First-principles data

| Crystal | Space group | System | Theory | Mean outward shift of the defect site's first shell of neighbours [Å] | Largest shift of a host atom [Å] |
|---|---|---|---|---|---|
| ZnAg$_{2}$La$_{5}$ | I4/mcm | neutral vacant Zn site ($\mathrm{Va_{Zn}}$), 32-atom supercell | r2SCAN | -0.123 | 1.036 |